| crystal | space group | system | theory | remark | result |
|---|---|---|---|---|---|
| polar orthorhombic (Pca21) ZrO2 with Sr on 3.12% of the cation sites and compensating vacancies on 1.56% of the O sites | - | stress-free, one quasi-random Zr31SrO63 cell, single domain, axis 1 the long one and 3 along the polarization as counted from fluorite | r2SCAN+rVV10 | not checked against measurements | elastic constant C44 84 GPa; elastic constant C55 81 GPa; elastic constant C66 113 GPa |
| Ag | Fm-3m | free-standing 1.31 nm diameter [100] nanowire, 32 atoms per repeat | PBEsol on rescaled r2SCAN geometries | not checked against measurements | excess energy over the bulk crystal (0 K) 0.391 eV/atom; excess energy per nominal surface area (0 K) 1.22 J/m² |
| hydrogen interstitial (H_i) in a-In-Ga-Zn-O with In:Ga:Zn = 3:2:1 | - | sample mean | HSE | a learned potential made the glass; the activation energy is too high, to judge by measurements | long-range migration barrier from the deepest site (charge +1) 1.25 eV |
| clean (001) surface of C54-TiSi$_{2}$ | - | reaction Mo(cht)(CO)3 → Mo(cht)(CO)2* + CO* (Mo(cht)(CO)3 = tricarbonyl(cycloheptatriene)molybdenum), 1.57 nm² periodic slab, gas held at 10 Pa | transition-state theory on optB88-vdW//r2SCAN+rVV10 | r2SCAN+rVV10 missed its lab check on sticking probabilities; a lower, reacted state exists; a structure isn't fully relaxed; includes a rearrangement of the surface; its electronic state is in doubt; other bonds change too; the adsorbed molecule has a nearly broken bond; the slab has a lower form | Arrhenius activation energy of the reaction from the adsorbed state (250 °C) 0.27 eV; log10 of the rate constant of the reaction from the adsorbed state in s⁻¹ (250 °C) 10.7; log10 of the forward rate per site in s⁻¹, ignoring the reverse reaction (250 °C) 4.1 |
| the gas-phase reaction Ga(OEt)3 + H2S → Ga(OEt)2(SH) + EtOH | - | - | transition-state theory on r2SCAN-D4//PBE0-D3(BJ) | not checked against measurements; the saddle lies below the separated products; the reactants first form a complex; the barrier from the reactants' complex may be much higher | log10 of the rate per molecule in s⁻¹ under 100 Pa of the co-reactant (200 °C) 5.8; log10 of the rate per molecule in s⁻¹ under 100 Pa of the co-reactant (300 °C) 5.2; log10 of the rate per molecule in s⁻¹ under 100 Pa of the co-reactant (400 °C) 4.8 |
| the aqueous cleavage of the Si-N bond of Si(NH2)3-NH2 (a cluster model of silicon nitride) by H3PO4 | - | 3 further explicit waters, etchant at 1 mol/L, associative path | DLPNO-CCSD(T)/CBS//B3LYP-D4 plus ωB97M-V/SMD solvation | this method missed its lab check; ωB97M-V's Si-N barriers are far below those from measured etch rates | Gibbs energy barrier at 25 °C (largest rise from the reactants or any minimum reached first) 45.8 kJ/mol; log10 of the Eyring rate per bond in s⁻¹ (25 °C, 1 mol/L of etchant) 4.8 |
| HF adsorbed on hydroxylated wurtzite ZnO(0001), with 5.6 bridging OH per nm² | - | coverage 0.92 per nm², intact | r2SCAN+rVV10 | the slab has an unscreened polarization field; at best metastable, as a reacted form is lower in r2SCAN+rVV10 | net Bader charge on the adsorbate -0.09 e; vacuum level shift on adsorption 0.42 eV |
| Si$_{2}$Cl$_{6}$* → SiCl$_{2}$SiCl$_{3}$* + Cl* on O-precovered, Si-terminated tetragonal MoSi$_{2}$(112) (9.7 O/nm²) | - | in-plane cell area 1.24 nm² | harmonic transition-state theory on RPBE//rev-vdW-DF2 | the layer has a lower arrangement that the search missed; the surface itself rearranges; counts from the reactant's rearranged layer; the search may have missed a lower arrangement of the layer; may include a further rebuilding of the surface; the barrier may be too low, as DFT didn't follow the whole path | log10 of the reaction probability per collision from the gas (300 °C, if the layer doesn't block it) -17.8 |
| gas-phase negative ion formation via e⁻ + OsOF$_{2}$ → OsOF + F⁻ | - | - | r2SCAN-D4//ωB97X-D3(BJ) | not checked against measurements | thermochemical threshold energy at 0 K 1.89 eV |
| pair of neutral N and As atoms in vacuum | - | energies in the center-of-mass system, classical scattering by the repulsive branch of the lowest state identified | scalar-relativistic MP2 | not checked against measurements; less sure, as one determinant describes the pair poorly | momentum-transfer cross section (at 1000 eV) 0.629 Å²; momentum-transfer cross section (at 3000 eV) 0.275 Å² |
| the aqueous cleavage of the Si-N bond of Si(NHSiH3)(OSiH3)(OH)-NHSiH3 (a cluster model of silicon oxynitride) by HF with H3O⁺ | - | 3 further explicit waters, etchant at 1 mol/L, its parts already together, associative path | B3LYP-D4/C-PCM | this method missed its lab check; ωB97M-V's Si-N barriers are far below those from measured etch rates | Gibbs energy rise at 25 °C (between the two points that set ωB97M-V's barrier) 33.1 kJ/mol |
| gas-phase reaction IrCp(CO)2 → Ir(CO)2 + Cp | - | - | CCSD(T)//PBE0-D3(BJ) | not checked against measurements; spin-orbit coupling is treated only roughly | reaction enthalpy at 298 K 401.3 kJ/mol |